Calculated properties

| Crystal | Symmetry | System | Theory | Result |
|---|---|---|---|---|
| BeIn2S4 | Fd-3m, #227 | - | HSE06 hybrid DFT | theoretical energy gap 2.27 eV |
| Re2Os | R3m, #160 | - | vdW-DF-cx | cell volume per atom 14.4 Å3/atom |
| Ti5In2C3 | R-3m, #166 | - | DFT (PBEsol) | B_0 153 GPa |
| La13Bi11O24Se12 | Amm2 | (111) surface | r2SCAN meta-GGA | γ_surf 0.75 J/m² |